First-principles data

the reaction of adsorbed cyclo[CCHCH(O)CHCHCH] with adsorbed O to adsorbed cyclo[CCCH(O)CHCHCH] and OH on Mo(321) was studied in rev-vdW-DF2 (remark: this method missed its lab check), where its E<sub>a</sub> relative to separately adsorbed reactants equals 1.17 eV. Within rev-vdW-DF2, the reaction Ru(dmpd)* + O* → Ru(CH3C(CH)CHC(CH2)CH3)* + OH* on Ru(0001) (dmpd: 2,4-dimethylpentadienyl) (remark: this method missed its lab check) is found to have an E<sub>a</sub> relative to separately adsorbed reactants of 1.88 eV. Within rev-vdW-DF2, the formation of Rh(CO)<sub>2</sub>* and SiCl<sub>4</sub>* from RhCl(CO)<sub>2</sub>* and SiCl<sub>3</sub>* on the Si-terminated (011) facet of MnP-type RhSi (b < a < c setting) (remark: this method missed its lab check; the path may rise further; only an estimate, as no saddle converged; the top lies below the separated reactants or products) is found to have an E<sub>a</sub> relative to separately adsorbed reactants of 0.56 eV. the conversion of adsorbed TaCl5 and adsorbed AlCl3 into adsorbed AlCl4 and adsorbed TaCl4 on Al-terminated Al3Ta(110) was studied in optB88-vdW//rev-vdW-DF2 (remark: the same calculation in rev-vdW-DF2 missed its lab check; close to its periodic image, so may depend on the cell's size; the barrier may be too low, as DFT didn't follow the whole path), where its E<sub>a</sub> relative to separately adsorbed reactants equals 0.65 eV.